Simulation summary

the reaction Rh(cyclo[CCH2CH2CHCHCH2CH2CH])(EtCp)* → Rh(EtCp)* + cyclo[CCH2CH2CHCHCH2CH2CH]* on Rh(100); RPBE//rev-vdW-DF2 (remark: an adsorbate's ring lies on the surface, and has nearly left its metal; a much lower path may exist; DFT didn't follow the whole path; the saddle is mainly another motion than the bond's breaking); activation barrier from the adsorbed reactant 1.90 eV
reaction Ir(cod)(Cp)* → Ir(cyclo[CCHCHCHCH])(cod)* + H* on Ir(111) precovered with 7.4 O per nm², 1.61 nm² cell, cod: 1,5-cyclooctadiene; rev-vdW-DF2 (remark: this method missed its lab check on clean surfaces' barriers; the barrier may be too high, as the path starts above the reactants' lowest state); activation barrier from the adsorbed reactant 0.86 eV; energy of the transition state less that on the clean surface, both relative to the gas 0.57 eV
the reaction Ru(Me-amd)2(CO)2* → Ru(CH3NC(CH3)NCH2)(Me-amd)(CO)2* + H* on Al-terminated RuAl(100) precovered with 2.5 CH3 per nm², 1.61 nm² cell, Me-amd: N,N'-dimethylacetamidinate; rev-vdW-DF2 (remark: this method missed its lab check on clean surfaces' barriers; the barrier may be far too high, as the path may not begin at the reactant's lowest pose); activation barrier from the adsorbed reactant 1.61 eV
N(CH3)2 loss from AlH(N(CH3)2)* to give AlH* + N(CH3)2* on NiAl(100) (Al-terminated); RPBE//rev-vdW-DF2; activation barrier from the adsorbed reactant 0.67 eV
COOH* → CO2* + H* on Hf/N-terminated HfN(100); RPBE//rev-vdW-DF2; activation barrier from the adsorbed reactant 1.29 eV
the reaction Pt(CH3)2(CO)2* → Pt(CH2)(CH3)(CO)2* + H* on Pt(111); rev-vdW-DF2 (remark: this method missed its lab check); activation barrier from the adsorbed reactant 0.87 eV; energy of the transition state relative to the gas-phase reactant -1.87 eV
dissociative loss of F from Al(N(CH3)2)3F* to Al(N(CH3)2)3* + F* on Al-terminated ZrAl3(110) of D0₂₃ type; rev-vdW-DF2 (remark: this method missed its lab check); activation barrier from the adsorbed reactant 0.54 eV
reaction Si3H8* → SiH3SiH2* + SiH3* on Si-terminated CoSi2(111) precovered with 2.7 Me-amd per nm², 1.49 nm² cell, Me-amd: N,N'-dimethylacetamidinate; RPBE//rev-vdW-DF2 (remark: the layer has a lower arrangement that the search missed; the barrier may be too high, as the path starts above the reactants' lowest state; the layer rearranges into a higher form than its reference, and a lower one may exist; the reactant is unbound in this method, so this means little); activation barrier from the adsorbed reactant 2.02 eV
SiHCl3* → SiCl3* + H* on Si-terminated RhSi(011) (MnP type, b < a < c) with 7.6 Cl nm⁻² preadsorbed, 1.58 nm² surface supercell; rev-vdW-DF2 (remark: this method missed its lab check on clean surfaces' barriers; the layer rearranges into a higher form than its reference, and a lower one may exist); activation barrier from the adsorbed reactant 0.97 eV; energy of the transition state relative to the gas-phase reactant 0.65 eV
the reaction MoO2F2* → MoOF2* + O* on Mo(110) precovered with 10.7 F per nm², 1.12 nm² cell; r2SCAN+rVV10//rev-vdW-DF2 (remark: the same calculation in rev-vdW-DF2 missed its lab check on clean surfaces' barriers; the layer rearranges into a higher form than its reference, and a lower one may exist; the layer has a lower arrangement that the search missed; only an estimate, as no saddle converged); activation barrier from the adsorbed reactant 0.24 eV
Ti(N(CH3)2)4* → Ti(N(CH3)2)3* + N(CH3)2* step on a Ti5Si3(0001) slab with Si/Ti termination; rev-vdW-DF2 (remark: this method missed its lab check; the program warned about an electronic state); activation barrier from the adsorbed reactant 0.66 eV; energy of the transition state relative to the gas-phase reactant -2.63 eV
reaction dmap* → CH3CHCH2N(CH3)CH3* + O* on Al-terminated Ni2Al3(10-11), dmap: 1-dimethylamino-2-propoxide; optB88-vdW//rev-vdW-DF2 (remark: the same calculation in rev-vdW-DF2 missed its lab check); activation barrier from the adsorbed reactant 1.22 eV
dissociation of adsorbed AlH(CH3)2 into adsorbed Al(CH3)2 and H on Al/Rh-terminated RhAl(110) with 5.9 preadsorbed Cl atoms per nm², 1.01 nm² surface supercell; r2SCAN+rVV10//rev-vdW-DF2 (remark: the same calculation in rev-vdW-DF2 missed its lab check on clean surfaces' barriers; a bond is so stretched that an adsorbate may be little more than its pieces; the layer rearranges into a higher form than its reference, and a lower one may exist; it may split as it lands); activation barrier from the adsorbed reactant 0.06 eV
Si3H8(ads) → SiH3SiH2(ads) + SiH3(ads) on Si-terminated TiSi2(111) (C54 phase) precovered with 5.9×10¹⁴ I atoms/cm², 1.36 nm² surface supercell; rev-vdW-DF2 (remark: this method missed its lab check on clean surfaces' barriers; it may split as it lands; the layer has a lower arrangement that the search missed; the layer rearranges into a higher form than its reference, and a lower one may exist); activation barrier from the adsorbed reactant 1.24 eV
Si3H8* → SiH3SiHSiH3* + H* on Ru/Si-terminated RuSi(110) (CsCl-type) with 7.2 Cl per nm² already adsorbed, 0.97 nm² surface supercell; r2SCAN+rVV10//rev-vdW-DF2 (remark: the same calculation in rev-vdW-DF2 missed its lab check on clean surfaces' barriers; the surface itself rearranges; the layer rearranges into a higher form than its reference, and a lower one may exist; it may split as it lands; the barrier may be too high, as the path starts above the reactants' lowest state); activation barrier from the adsorbed reactant 1.07 eV
RuH(PF3)4* dissociation to Ru(PF3)4* + H* at the (0001) surface of ruthenium; optB88-vdW//rev-vdW-DF2 (remark: the same calculation in rev-vdW-DF2 missed its lab check; a bond is so stretched that an adsorbate may be little more than its pieces); activation barrier from the adsorbed reactant 0.07 eV
the reaction Mo(PF3)6* → Mo(PF3)5* + PF3* on Si-terminated tetragonal MoSi2(112) precovered with 3.6 CH3 per nm², 1.65 nm² cell; RPBE//rev-vdW-DF2 (remark: the barrier may be too high, as the path starts above the reactants' lowest state; only an estimate, as no saddle converged; the reactant is unbound in this method, so this means little); activation barrier from the adsorbed reactant 2.05 eV
reaction ScCp2Cl* → ScCpCl* + (Cp)* on Al/Sc-terminated Al3Sc(111) precovered with 10.3 Sc per nm², 2.03 nm² surface supercell; RPBE//rev-vdW-DF2 (remark: the program warned about an electronic state; an adsorbed state may be short-lived; it may split as it lands; DFT didn't follow the whole path); activation barrier from the adsorbed reactant 0.66 eV
the reaction CoH(PF3)4* → Co(PF3)4* + H* on Co/Si-terminated CoSi(100) precovered with 3.8 I per nm², 1.56 nm² cell; rev-vdW-DF2 (remark: this method missed its lab check on clean surfaces' barriers; the search may have missed a lower arrangement of the layer); activation barrier from the adsorbed reactant 0.79 eV
the reaction Cu(acac)* → Cu* + acac* on Al/Cu-terminated η2-CuAl(001) (axes b < c < a), acac: acetylacetonate; RPBE//rev-vdW-DF2; activation barrier from the adsorbed reactant 0.17 eV
surface reaction Ta(CH3)2(NH)Cl2* → Ta(CH3)2Cl2* + NH* on the N termination of ε-phase TaN(10-11); RPBE//rev-vdW-DF2 (remark: the barrier may be far too high, as the path may not begin at the reactant's lowest pose; only an estimate, as no saddle converged); activation barrier from the adsorbed reactant 0.55 eV
reaction Si(CH3)3(OCH(CH2N(CH3)2)(CH3))* → dmap* + Si(CH3)3* on Ni(111), dmap: 1-dimethylamino-2-propoxide; rev-vdW-DF2 (remark: this method missed its lab check); activation barrier from the adsorbed reactant 1.39 eV; energy of the transition state relative to the gas-phase reactant -0.06 eV
dissociation of adsorbed MoF5 into adsorbed MoF4 and F on the Mo-covered, Si-terminated Mo3Si(110) surface (17.7 Mo nm⁻²), 1.35 nm² surface supercell; r2SCAN+rVV10//rev-vdW-DF2 (remark: the same calculation in rev-vdW-DF2 missed its lab check on clean surfaces' barriers; may include the slab's own magnetism; an adsorbed state may be short-lived; it may split as it lands; further bonds break past the saddle); activation barrier from the adsorbed reactant 0.18 eV
SiH3CH3(ads) → CH3(ads) + SiH3(ads) on HfSi(210) (Si termination, cell axes b < c < a); RPBE//rev-vdW-DF2; activation barrier from the adsorbed reactant 1.29 eV; energy of the transition state relative to the gas-phase reactant 0.80 eV